| Crystal | Space group | System | Method | Electron affinity (EA) [eV] | lab value |
|---|---|---|---|---|---|
| Zn3Mn3O8 | C2/m | (11-1) surface, ending in half a plane of Zn over Mn2O4, from the bulk band edges | r2SCAN meta-GGA | 4.32 | - |
| rock-salt silver monochloride | Fm-3m | (311) surface, outermost layer half a plane of Ag, subsurface Cl, from the bulk band edges | r2SCAN meta-GGA | 4.91 | AgCl (Fm-3m): electron affinity 3 eV |